Computed values

formula & system & method & remark & mean energy of the lowest majority-spin W d level in the conduction band (above the valence band edge) [eV] & bottom of the lowest majority-spin W d level in the conduction band (above the valence band edge) [eV] & top of the lowest majority-spin W d level in the conduction band (above the valence band edge) [eV] & occupation of the lowest conduction-band W d level in the majority spin channel [%] & share on W of the lowest majority-spin W d level in the conduction band [%] \\
\hline
In$_2$O$_3$:W (Ia-3, [W] = 9.5×10²⁰ cm⁻³, 3.12% of In sites) & ordered array of neutral impurities, 6 nearest-neighbor O, pure host's r2SCAN lattice, local symmetry 2, spin-orbit coupling neglected & LAK on r2SCAN geometries & not checked against measurements; another form is close in energy, and other methods may prefer it & 2.70 & 2.65 & 2.78 & 100 & 70 \\